Calculated properties

According to PET-OMat-S (machine-learned potential), GeSSc2 (R-3m) has a volume of 19.5 Å³/atom.
According to OFR2, AgAuCu2 (P4/mmm) has a volume of 14.2 Å³/atom.
According to LDA, GeSiW (Cmmm) has a volume of 13.9 Å³/atom.
According to MACE-MPA-0 (machine-learned potential), AuKP2 (Cm) has a volume of 27.1 Å³/atom.
At the PBEsol+D3 level, AuC2Na (P4/mmm) shows a volume of 17.4 Å³/atom.
According to HISS, GaTi5 (Cmmm) (+3% uniaxial strain along [001]) has a volume of 16.6 Å³/atom.
At the PBEsol level, AlSc2Hf (P4/mmm) shows a volume of 20.7 Å³/atom.
According to HSE06+D3, CCuNO (Cmcm) (remark: doubtful: two programs disagree under rVV10) has a volume of 13.2 Å³/atom.
At the SevenNet-0 (machine-learned potential) level, Pd2PtAu (P4/mmm) shows a volume of 16.0 Å³/atom.
At the HSEsol level, HfMnV2 (Immm) shows a volume of 14.0 Å³/atom.
At the r2SCAN level, C4Mo2SiTi (P3m1) shows a volume of 12.3 Å³/atom.
According to r2SCAN, LaCr2Si2C (P4/mmm) (-1% uniaxial strain along [001]) has a volume of 14.4 Å³/atom.
At the SevenNet-l3i5 (machine-learned potential) level, LiLuZn (P-62m) shows a volume of 20.1 Å³/atom.
According to AM05, ScZr3Ge2 (P-4m2) has a volume of 19.4 Å³/atom.
According to MS2, WC-type hafnium monosulfide (P-6m2) (+2.4% biaxial strain in the (11-20) plane) has a volume of 17.4 Å³/atom.
According to SG4, FeCu2Ga4 (I4/mmm) has a volume of 13.8 Å³/atom.